Calculated properties

RuCu [#221] by MS-B86bl -> density of states within about 0.2 eV of the Fermi energy 1.218 states/eV per atom, mean Fermi velocity ⟨vF⟩ 3.817 10⁵ m/s
Sn2As2Te5 [#164] by HSE06 (remark: doubtful) -> calculated Eg 0.27 eV
BaSr3O8 [#69], uniaxial strain ∥ [001]: -3% by HSE06 -> V/N 15.7 Å3/atom
L12 VRh3, biaxially strained by +1.6% in the (001) plane, cell otherwise fixed by GGA-PBEsol (remark: doubtful: the average over energy may be far from the value at the Fermi level itself, and can even change the other way) -> density of states within about 0.2 eV of the Fermi energy 0.621 states/eV per atom